Calculated properties

At the rev-vdW-DF2 level, the surface step SiH₃N(CH₃)₂(ads) → N(CH₃)₂(ads) + SiH₃(ads) on Co/Si-terminated CoSi(100) with a preadsorbed Cl coverage of 8.5 nm⁻² (periodic surface cell of 1.17 square nanometres) (remark: this method missed its lab check on clean surfaces' barriers; the surface itself rearranges; the layer rearranges into a higher form than its reference, and a lower one may exist; a lower path, on which other bonds change too, may exist; only an estimate, as no saddle converged; it binds differently on the clean surface) shows a transition-state destabilization relative to the clean surface, both energies referenced to the gas (positive = less stable) of 4.13 eV. According to LC-ωPBE-D3(BJ)/SMD//B3LYP-D4 with no outer waters, C₆H₈N₃O₂⁻ binding to [Cu(H₂O)₄]⁺ in water to give [Cu(C₆H₈N₃O₂)(H₂O)] with release of 3 H₂O (ligand, in any protonation state: L-histidinate) (remark: the same calculation in ωB97M-V/SMD missed its lab check; the method's mean absolute error on like measurements is 10.4 log units) has a log stability constant (log₁₀ K) at 25 °C of 17.7.